First-principles data

gas-phase dissociative electron attachment e⁻ + SiMe3(CF3) → SiMe2(CF3) + CH3⁻; B2GP-PLYP-D3(BJ)//ωB97X-D3(BJ) (remark: not checked against measurements); thermochemical threshold E_th(0 K) 3.97 eV
process e⁻ + W(CO)4(N2) → W(CO)3(N2)⁻ + CO (DEA, gas phase); r2SCAN-D4//ωB97X-D3(BJ) (remark: not checked against measurements); thermochemical threshold E_th(0 K) 0.05 eV
gas-phase dissociative electron attachment e⁻ + InH3(NHMe2) → InH2(NHMe2)⁻ (as loosely held pieces) + H; CCSD(T)//ωB97X-D3(BJ) (remark: not checked against measurements); thermochemical threshold E_th(0 K) 2.24 eV
process e⁻ + Ni(CO)(PF3) → Ni(PF3)⁻ + CO (DEA, gas phase); PBE0-D3(BJ)//ωB97X-D3(BJ) (remark: not checked against measurements); thermochemical threshold E_th(0 K) 1.12 eV
reaction Ru(CO)(g) + e⁻ → Ru⁻(g) + CO(g); CCSD(T)//ωB97X-D3(BJ) (remark: not checked against measurements; an atom's spin-orbit lowering may be too small); thermochemical threshold E_th(0 K) 0.89 eV
the gas-phase dissociative electron attachment e⁻ + MoCl4(PMe3) → MoCl4⁻ + PMe3; PBE0-D3(BJ)//ωB97X-D3(BJ) (remark: not checked against measurements); thermochemical threshold E_th(0 K) -1.17 eV
the gas-phase dissociative electron attachment e⁻ + ClNO → NCl + O⁻; B2GP-PLYP-D3(BJ)//ωB97X-D3(BJ) (remark: not checked against measurements); thermochemical threshold E_th(0 K) 3.82 eV
the gas-phase dissociative ionization e⁻ + SeH(NMe2) → SeH⁺ + NMe2 + 2 e⁻; ωB97M-V//ωB97X-D3(BJ) (remark: not checked against measurements); thermochemical threshold E_th(0 K) 11.75 eV
the gas-phase dissociative ionization e⁻ + BF3(NCMe) → BF2(NCMe) + F⁺ + 2 e⁻, NCMe: acetonitrile; B2GP-PLYP-D3(BJ)//ωB97X-D3(BJ) (remark: not checked against measurements); thermochemical threshold E_th(0 K) 23.27 eV
the gas-phase dissociative electron attachment e⁻ + PhCHO → Ph + HCO⁻, parent molecule: benzaldehyde; r2SCAN-D4//ωB97X-D3(BJ) (remark: not checked against measurements); thermochemical threshold E_th(0 K) 3.77 eV
dissociative (e,2e) reaction of gas-phase AsCl leading to Cl⁺ and atomic As; ωB97M-V//ωB97X-D3(BJ) (remark: not checked against measurements); thermochemical threshold E_th(0 K) 16.16 eV
gas-phase dissociative electron attachment e⁻ + Rh(EtCp)(cod) → Rh(cod)⁻ + EtCp, cod: 1,5-cyclooctadiene; r2SCAN-D4//ωB97X-D3(BJ) (remark: not checked against measurements; a ground state's spin is unsure); thermochemical threshold E_th(0 K) 3.77 eV
gas-phase ion-pair formation e⁻ + ReMe4 → ReMe3⁺ + CH3⁻ + e⁻; r2SCAN-D4//ωB97X-D3(BJ) (remark: not checked against measurements); thermochemical threshold E_th(0 K) 9.04 eV
Br⁻ formation from gaseous ReOBr by electron-induced ion-pair dissociation, leaving ReO⁺; r2SCAN-D4//ωB97X-D3(BJ) (remark: not checked against measurements; a ground state's spin is unsure); thermochemical threshold E_th(0 K) 9.36 eV
gas-phase dissociative ionization e⁻ + AsH2(NEt2) → AsH2 + NEt2⁺ (rearranged) + 2 e⁻; ωB97M-V//ωB97X-D3(BJ) (remark: not checked against measurements); thermochemical threshold E_th(0 K) 7.27 eV
the gas-phase dissociative electron attachment e⁻ + VO2(OH) → VO(OH) + O⁻; CCSD(T)//ωB97X-D3(BJ) (remark: not checked against measurements; some of this molecule's thresholds have a large triples correction); thermochemical threshold E_th(0 K) 4.67 eV
gas-phase electron–CoCl2Br collision process yielding the CoCl2⁺ fragment ion, a neutral Br atom and 2 free electrons; r2SCAN-D4//ωB97X-D3(BJ) (remark: not checked against measurements); thermochemical threshold E_th(0 K) 11.99 eV
gas-phase dissociative electron attachment e⁻ + CH2tBu → tBu + CH2⁻, parent molecule: neopentyl radical; PBE0-D3(BJ)//ωB97X-D3(BJ) (remark: not checked against measurements); thermochemical threshold E_th(0 K) 3.36 eV
the gas-phase dissociative ionization e⁻ + InMe2(iPr) → InMe(iPr) + CH3⁺ + 2 e⁻; PBE0-D3(BJ)//ωB97X-D3(BJ) (remark: not checked against measurements); thermochemical threshold E_th(0 K) 12.54 eV
gas-phase ion-pair formation e⁻ + ZnHMe → ZnMe⁺ + H⁻ + e⁻; r2SCAN-D4//ωB97X-D3(BJ) (remark: not checked against measurements); thermochemical threshold E_th(0 K) 10.07 eV
the gas-phase dissociative electron attachment e⁻ + MoO(acac) → Mo(acac)⁻ + O, acac: acetylacetonato; PBE0-D3(BJ)//ωB97X-D3(BJ) (remark: not checked against measurements; a ground state's spin is unsure); thermochemical threshold E_th(0 K) 6.12 eV
gas-phase electron–InH(NH3) collision process yielding the In(NH3)⁺ fragment ion, a neutral H atom and 2 free electrons; r2SCAN-D4//ωB97X-D3(BJ) (remark: not checked against measurements); thermochemical threshold E_th(0 K) 7.54 eV
the gas-phase dissociative electron attachment e⁻ + GaH3(SMe2) → GaH2(SMe2)⁻ (as loosely held pieces) + H; r2SCAN-D4//ωB97X-D3(BJ) (remark: not checked against measurements); thermochemical threshold E_th(0 K) 2.72 eV
the gas-phase dissociative electron attachment e⁻ + NbCl4(SMe) → NbCl4⁻ + SMe; B2GP-PLYP-D3(BJ)//ωB97X-D3(BJ) (remark: not checked against measurements); thermochemical threshold E_th(0 K) -0.20 eV
the gas-phase dissociative ionization e⁻ + ReS → Re + S⁺ + 2 e⁻; ωB97M-V//ωB97X-D3(BJ) (remark: not checked against measurements; a ground state's spin is unsure); thermochemical threshold E_th(0 K) 13.85 eV
gas-phase dissociative ionization e⁻ + Ru(CO)3(tBu-dad) → Ru(CO)3 + tBu-dad⁺ + 2 e⁻, tBu-dad: 1,4-di-tert-butyl-1,4-diazabutadiene; B2GP-PLYP-D3(BJ)//ωB97X-D3(BJ) (remark: not checked against measurements; spin-contaminated); thermochemical threshold E_th(0 K) 10.96 eV
gas-phase ion-pair formation e⁻ + Zr(MeCp)Me(OMe) → Zr(MeCp)(OMe)⁺ + CH3⁻ + e⁻; B2GP-PLYP-D3(BJ)//ωB97X-D3(BJ) (remark: not checked against measurements); thermochemical threshold E_th(0 K) 8.63 eV
gas-phase dissociative electron attachment e⁻ + Ir(MeCp)(CO)2 → Ir(MeCp)(CO)⁻ + CO; B2GP-PLYP-D3(BJ)//ωB97X-D3(BJ) (remark: not checked against measurements); thermochemical threshold E_th(0 K) 1.45 eV
the gas-phase dissociative electron attachment e⁻ + GaCl(NMe3) → Ga(NMe3) + Cl⁻; r2SCAN-D4//ωB97X-D3(BJ) (remark: not checked against measurements); thermochemical threshold E_th(0 K) 1.26 eV
F⁻ formation from gaseous CrF5 by electron-induced ion-pair dissociation, leaving CrF4⁺; B2GP-PLYP-D3(BJ)//ωB97X-D3(BJ) (remark: not checked against measurements); thermochemical threshold E_th(0 K) 9.76 eV
gas-phase ion-pair formation e⁻ + ZrCl2(NMe2) → ZrCl2⁺ + NMe2⁻ + e⁻; B2GP-PLYP-D3(BJ)//ωB97X-D3(BJ) (remark: not checked against measurements); thermochemical threshold E_th(0 K) 11.00 eV
gas-phase dissociative ionization e⁻ + SiMe2(OSiMe3) → SiMe(OSiMe3)⁺ + CH3 + 2 e⁻; CCSD(T)//ωB97X-D3(BJ) (remark: not checked against measurements); thermochemical threshold E_th(0 K) 9.90 eV